CrGaNV (P-3m1, #164) by r²SCAN => shear modulus G 106 GPa, elastic modulus (E) 258 GPa, Poisson's ratio 0.21, theoretical density 6.60 g/cm³, bulk modulus B 148 GPa, universal elastic anisotropy index 0.08
Ag4BaCa2Mg (R-3m, #166) by r²SCAN => 5p orbital population per Ba atom (occupied states) 6.0, normalized first moment of the occupied Ba 5p projected density of states about EF -14.29 eV, 4d orbital population per Ag atom (occupied states) 9.9, normalized first moment of the occupied Ag 4d projected density of states about EF -5.05 eV
Ca5N2S2 (C2/m, #12) by r²SCAN => ΔE_hull 63 meV/atom, cohesion energy 4.44 eV/atom, theoretical density 2.61 g/cm³
Rb3GaBi2 (Ibam) by r²SCAN+rVV10 => electron effective mass along a 0.079 m_0, effective mass of electrons along the crystallographic c axis 0.091 m_0, electron effective mass along [010] 0.096 m_0
AgIn5S8 (P-42m, #111) by r²SCAN+rVV10 => bulk modulus K 35 GPa
CaGa2La (P4/mmm, #123) by r²SCAN => formation enthalpy -0.55 eV/atom
La3Pd2Au3 (Cmcm) by r²SCAN => 5d orbital population per Au atom (occupied states) 9.6, normalized first moment of the occupied Au 5d projected density of states about EF -4.87 eV
Y3Ge2Se (Immm) by r²SCAN => 4d orbital population per Y atom (occupied states) 2.0, normalized first moment of the occupied Y 4d projected density of states about EF -2.12 eV, 4s orbital population per Ge atom (occupied states) 1.4, normalized first moment of the occupied Ge 4s projected density of states about EF -7.62 eV, 4p orbital population per Ge atom (occupied states) 3.1, normalized first moment of the occupied Ge 4p projected density of states about EF -1.19 eV
BCrNa3O7P (P21/m, #11) by HSE => max. abs. magnetic moment per Cr atom (within atomic spheres) 2.46 Bohr magnetons
La2FeNiSi4 (Amm2) by r²SCAN (remark: metallic, and in good metals electrons carry most of the heat) => bulk-to-shear modulus ratio 1.51, P-wave velocity VP 5.86 km/s, shear wave velocity 3.48 km/s, Debye sound velocity vD 3.85 km/s, Debye temperature (ΘD) 435 K, minimum lattice thermal conductivity κ_min 1.0 W/(m K)
AmF8Y2 (C2/m, #12) by r²SCAN => E(VB) − E(VB−1) in the spin channel of the valence-band maximum 0.00 eV
tetragonal FOY by r²SCAN => shear modulus G 56.9 GPa, elastic modulus (E) 150 GPa, Poisson's ratio 0.32, theoretical density 5.14 g/cm³, bulk modulus B 136 GPa, universal elastic anisotropy index 1.7 [measured: FOY (rhombohedral, R-3m): density = 5.23 g/cm³ (powder, X-ray density, X-ray diffraction)]
Mn2O6Rh (P-31m, #162) by r²SCAN+U+rVV10 => second-order elastic constant C11 288 GPa, second-order elastic constant C12 125 GPa, second-order elastic constant C13 20.1 GPa, second-order elastic constant C33 48.6 GPa, second-order elastic constant C44 11.6 GPa, second-order elastic constant C15 4.5 GPa
Cu2La3Ni2Si4 (Immm, #71) by r²SCAN => reflectance at 450 nm 41 %, reflectance at 550 nm 42 %, reflectance at 633 nm 42 %, reflectance at 650 nm 42 %
BaAu2Si (Pm) by r²SCAN => Ba 5d partial density of states at the Fermi level per eV per Ba atom 0.25, Au 5d partial density of states at the Fermi level per eV per Au atom 0.047, Si 3p partial density of states at the Fermi level per eV per Si atom 0.32
Na3BaYb2BiSb2 (Amm2) by HSE => computed Eg^dir 1.13 eV, computed band gap with SOC 0.66 eV, computed lowest direct energy gap with spin–orbit effects 0.79 eV
CsCuSe3Ti (P21/m, #11) by r²SCAN+rVV10 => electric field gradient Vzz at Cs -9.61 ×10²¹ V/m², ηQ(Cs) 0.53, magnitude of the Cs quadrupole coupling constant 0.797 MHz, highest nuclear quadrupole resonance frequency of cesium 0.166 MHz, electric field gradient Vzz at Cu 1.54 ×10²¹ V/m², ηQ(Cu) 0.11
CdAl2TeO6 (C2/c) by r²SCAN => computed lowest direct energy gap with spin–orbit effects 3.50 eV
Na3LaEr2Te6 (C2/m) by r²SCAN+rVV10 => volume 31.7 Å^3/atom
NbS6Ti3 (R-3, #148) by r²SCAN => second-order elastic constant C15 -1.3 GPa
ordered Pa3PTe1.5S0.5 (C2/m, #12) by r²SCAN+rVV10 => reflectance at 450 nm 36 %, reflectance at 550 nm 32 %, reflectance at 633 nm 37 %, reflectance at 650 nm 38 %
MgPdYZn (F-43m, #216) by r²SCAN => ε″ (interband, 3 eV) 9.2, ε″ (interband, 5 eV) 6.3
Hf3N6NbSc2 (C2/m, #12) by r²SCAN => reflectance at 450 nm 58 %, reflectance at 550 nm 78 %, reflectance at 633 nm 82 %, reflectance at 650 nm 83 %
Sc4PdAu2Zn (R-3m) by r²SCAN => unscreened free-carrier plasma energy ħω_p 4.29 eV, smallest principal value of unscreened ħω_p 3.81 eV, lowest plasmon energy 12.56 eV, plasmonic quality factor −ε1/ε2 at 633 nm 0.36, solar energy absorption of an opaque layer 42 %, luminous transmittance of a 10 nm thick film 51 %